Calculated properties

compound, space group, system, functional, remark, result
Al2Nb4CN, "P-3m1, No. 164", "Ti substituting for Nb (Ti_Nb) (next to 3 C), 1 in every 16 substituted", DFT (LDA), -, electronic density of states near the Fermi level (within about 0.4 eV) 0.365 states/eV per atom
intermetallic Ag3CuAl2, "P3m1, No. 156", -, DFT (PBEsol), -, electronic density of states near the Fermi level (within about 0.4 eV) 0.298 states/eV per atom
Al2PAs, "C2/m, No. 12", -, hybrid DFT (HSE06), -, electronic density of states near the Fermi level (within about 0.4 eV) 0.140 states/eV per atom
TaNbC2, P31m, "neutral Nb interstitial, 36-atom cell", rMS-RPBEl, -, electronic density of states near the Fermi level (within about 0.4 eV) 0.465 states/eV per atom
Cu3Au-type Cu3Pt, -, -, DFT (PBEsol), -, electronic density of states near the Fermi level (within about 0.4 eV) 0.523 states/eV per atom
intermetallic Sc3Pt2Ag3, "P31m, No. 157", -, r²SCAN+SOC, -, electronic density of states near the Fermi level (within about 0.4 eV) 0.558 states/eV per atom
zinc vanadium oxide (ZnV2O4), "I41/amd, No. 141", "Pb substituting for Zn (Pb_Zn), 1 in every 4 substituted", DFT (PBEsol), not the ground state, electronic density of states near the Fermi level (within about 0.4 eV) 0.568 states/eV per atom; spin polarisation of the electronic states near the Fermi level 77.94 %; net μ_spin per cell 15.82 μ_B; largest single-site spin moment (m_max) 1.641 μ_B
Sc2CoPt3Si4, P-4m2, -, DFT (PBEsol), -, electronic density of states near the Fermi level (within about 0.4 eV) 0.494 states/eV per atom
L12 TiAl3, Pm-3m, "Co substituting for Ti, 1 in 8", DFT (PBEsol), -, electronic density of states near the Fermi level (within about 0.4 eV) 0.499 states/eV per atom
copper zinc tin oxide (Cu2ZnSnO4), "Pmm2, No. 25", "Al substituting for Zn (Al_Zn), 1 in every 4 substituted", HSE06+D3(BJ), "doubtful: the run may have ended in a false, metastable or unconverged electronic or spin state", electronic density of states near the Fermi level (within about 0.4 eV) 0.069 states/eV per atom; spin polarisation of the electronic states near the Fermi level -95.45 %
Nb2VPd9, P4/mmm, "Ti substituting for Nb, 1 in 4", DFT (r2SCAN), "doubtful: the average over energy may be far from the value at the Fermi level itself, and can even change the other way", electronic density of states near the Fermi level (within about 0.4 eV) 0.593 states/eV per atom; spin polarisation of the electronic states near the Fermi level 37.79 %
hafnium nickel phosphide (HfNi4P2), "P42/mnm, No. 136", "neutral P vacancy (V_P), 28 atoms per supercell", DFT (PBEsol), -, electronic density of states near the Fermi level (within about 0.4 eV) 0.711 states/eV per atom
intermetallic PtZn3, "I4/mmm, No. 139", "Pd substituting for Pt (Pd_Pt), 1 in every 9 substituted", r²SCAN+SOC, -, electronic density of states near the Fermi level (within about 0.4 eV) 0.218 states/eV per atom
intermetallic Ca2RhIn3, "R-3m, No. 166", -, vdW-DF-C09, -, electronic density of states near the Fermi level (within about 0.4 eV) 0.541 states/eV per atom
AuAsTe4, "C2/m, No. 12", -, DFT (r2SCAN), -, electronic density of states near the Fermi level (within about 0.4 eV) 0.506 states/eV per atom
TiB, Pnma, "Ga substituting for B, 6.25% Ga", HSE03, -, electronic density of states near the Fermi level (within about 0.4 eV) 0.396 states/eV per atom